[r2SCAN+rVV10 with HSE06 band edges] I41/a ZrGeO4(001) on I41/a HfGeO4(001): valence offset (film less substrate) = -0.05 eV, conduction offset (film less substrate) = -0.47 eV
[DFT-HSE06] Sn substituting for Ge at the NiGe(010)/Ge(001) interface, 1.55 x 10^14 cm^-2 (remark: an idealized interface; the same calculation in r2SCAN failed its lab check): energy relative to the main interface site (in place of Ge, in the interior of Ge) = 0.36 eV, energy relative to the main interface site (in place of Ge, in the third atomic layer of Ge) = 0.28 eV, energy relative to the main interface site (in place of Ge, in the first atomic layer of Ge) = 0.00 eV, energy relative to the main interface site (in place of Ge, in the interior of NiGe) = 0.36 eV
[r2SCAN+rVV10 with HSE06 band edges] trigonal SiTe2(10-10) deposited on hexagonal InN(10-10) (remark: this method failed a lab check: a barrier's change between two metals on one substrate): electron barrier = -1.00 eV, hole barrier = 1.68 eV
[r2SCAN+rVV10 with HSE06 band edges] monoclinic MgMoO4(110) covered by trigonal La2O2Se(0001): valence offset (film less substrate) = 2.48 eV, conduction offset (film less substrate) = 0.62 eV
[r2SCAN with HSE06 band edges] Er3Si5–Si(111) interface, with segregated Ge (remark: this method failed its lab check; 4f levels left out): electron barrier = 0.16 eV, hole barrier = 0.96 eV
[r2SCAN+rVV10] film of tetragonal Ga2Te5(100) on tetragonal La2O2Te(101): work of separation = 0.34 J/m², shortest distance across = 3.35 Å, interface dipole = 1.62 eV
[DFT-r2SCAN] crystalline Ta3NbC4 on amorphous HfO2 (remark: a learned potential made the glass; this method failed its lab check): effective work function = 3.978 eV
[DFT-r2SCAN] ZrIr2–InAs(001) interface: interface energy = 0.81 J/m²
[r2SCAN+rVV10 with HSE06 band edges] cubic Ti2C(111) deposited on trigonal BaMg2As2(0001) (remark: this method failed a lab check: a barrier's change between two metals on one substrate): electron barrier = 0.20 eV, hole barrier = 1.37 eV
[r2SCAN+rVV10] monolayer SnS on graphite: unrelaxed work of separation = 0.293 J/m², spacing = 3.461 Å, work function of the contact = 4.528 eV, change of vacuum level on adding the sheet = 0.259 eV
[r2SCAN+rVV10 with HSE06 band edges] fluorite-type PtIn2(111) deposited on cubic GaP(111)B (remark: this method failed a lab check: a barrier's change between two metals on one substrate): electron barrier = 1.60 eV, hole barrier = 0.61 eV
[r2SCAN+rVV10] Ru(0001) on corundum-structured Al2O3(11−20): spacing = 1.83 Å